DFT results

r²SCAN gives monoclinic niobium vanadium cobalt germanide (NbVCo2Ge2) (Pm) an avg. Bader vol. (Nb) of 13.8 Å^3, an avg. Bader vol. (V) of 10.6 Å^3, an avg. Bader vol. (Co) of 13.9 Å^3 and an avg. Bader vol. (Ge) of 17.3 Å^3.
HSE06 gives cubic Cs3Re4O4(PO4)3 (P-43m) a computed smallest direct gap of 1.54 eV.